OH-terminated amorphous SiO2 (4.1 OH nm⁻²), band of the Si-O stretch of OH bonded to Si (mixed with the bend of OH bonded to Si; motion of the slab's own bonds; the higher in wavenumber of 2 such; one mode per cell) at the reacting site after the step O-H* + SiMe3(OMe) → O-SiMe2(OMe)* + CH4, 1.5 nm² cell | rev-vdW-DF2 (remark: such values missed their lab check in r2SCAN+rVV10; one small patch, and a learned potential made the glass; the product may have lower forms) | harmonic frequency ω: 976 1/cm